First-principles data

SrCu3SbO5 [P2221] by r2SCAN → density 5.73 g/cm³, energy above competing phases 75 meV/atom, cohesive energy 4.46 eV/atom
Ti2(CN2)3(02-21) [R-3c] by r2SCAN → surface energy 0.6 J/m2
ZrNbMn4 [R3m], double counting: fixed, bands: r2scan, kelvin: 600 by r²SCAN+DMFT at 600 K with a fixed double counting, paramagnetic → paramagnet's gap by DMFT 0.0 eV, paramagnet's largest lasting local moment along one axis by DMFT 1.23 μB, largest instantaneous local moment along one axis by DMFT 2.40 μB
Co2O3 [I-4m2] by derived from the RPA on the spins' coupling (on r²SCAN+U's orbitals) → lead of the best antiparallel order over parallel spins by the RPA 373 meV per magnetic atom
α-AgVO3 by G0W0@r²SCAN → computed excess of the least direct gap over the band gap by G0W0, before the exciton 0.02 eV
HfGe2N4 [P-3m1] by r2SCAN → net moment 0.0 μB/atom
LiWO2 [C2/c] by r²SCAN+U → largest atomic moment 1.29 μB, magnetisation 0.00 T
BaY2TiO6 [P42/n] by r2SCAN → density 5.61 g/cm³, energy above competing phases 116 meV/atom, cohesive energy 6.72 eV/atom
CoPd3As2 [P-62m] by r2SCAN → bulk modulus 168 GPa
InGeO [P42/mcm] by r2SCAN → net moment 0.0 μB/atom
CsAsTe(310) [I-4] by r²SCAN+rVV10 (remark: perhaps lowered by a distortion) → surface energy 0.2 J/m2
BaMnTaN3 [Pna21] by r2SCAN → energy of formation -1.1 eV/atom